DFT results

crystal & space group & case & functional & remark & surface energy γ [J m-2] \\
\hline
(101)-oriented Ti₂Ge surface & I4/mcm & 11.7 Å thick & SCAN+rVV10 & doubtful: it includes the strain energy of another functional's geometry & 2.22 \\